Calculated properties

| Compound | Case | Functional | Remark | Result |
|---|---|---|---|---|
| extra Zn atom in fluorosilicate glass (SiOF) with 7% F | q = 0, mean over supercells | r2SCAN+rVV10 on r2SCAN geometries | not checked against measurements; the glass is a bond-switching model | effective migration barrier over 10 Å, measured from the lowest site 1.05 eV |
| SiO₂ (amorphous, 4.1 surface OH per nm²) | N atom (in C8H25N4Sn; bonded to 2 C and Sn; one of 2 alike) of reacted Sn(NMe2)4 (turned into C8H25N4Sn (with H from the slab, on O)), θ = 0.69 nm⁻² | HSE06 ΔSCF on r2SCAN+rVV10 geometries | its lab check passed, but had no case like this; one small patch, and a learned potential made the glass; the surface is metastable, as it has a lower form; other products may be lower | nitrogen 1s ionisation energy referred to the adsorbate-free surface's vacuum level after calibration against a single measured line 403.29 eV |
| a-Si₃N₄ with 4.3 NH₂/nm² and 4.3 NH/nm² | reaction RuO4 → RuO4* (in which the surface's Si-N bond parts) at a full inhibitor layer of benzotriazole (bound by benzotriazole + NH2* → C6H4N3* + NH3; 3.4 per nm²), supercell area 1.16 nm², p_gas = 10 Pa | transition-state theory on optB88-vdW//r2SCAN+rVV10 | not checked against measurements; a structure isn't fully relaxed; from a constrained structure, not a true saddle; its edge-sharing tetrahedra may be unusually reactive; one patch of a glass that a learned potential made; the slab has a lower form; with estimated vibrations | lg(k/s⁻¹) for the reaction starting from the adsorbed state, 250 °C -22.8 |
| a-Al₂O₃ with an OH site density of 7.2 sites/nm² | reaction O-[C3H9Si]* + Mo(MeCp)(CO)2(NO) → O-Mo(CO)2(NO)* + [C3H9Si]MeCp (Mo(MeCp)(CO)2(NO) = dicarbonyl(methylcyclopentadienyl)(nitrosyl)molybdenum) at a full inhibitor layer of (dimethylamino)trimethylsilane (bound by SiMe3(NMe2) + H* → SiC3H9* + C2H7N; 2.7 per nm²), supercell area 1.11 nm², p_gas = 10 Pa | transition-state theory on ωB97M-V//r2SCAN+rVV10 | not checked against measurements; one patch of a glass that a learned potential made; the slab has a lower form; with estimated vibrations | log10(r_net / s⁻¹) per site at 150 °C, competing reactions neglected -33.0; log10(r_net / s⁻¹) per site at 250 °C, competing reactions neglected -27.2; log10(r_net / s⁻¹) per site at 350 °C, competing reactions neglected -23.3 |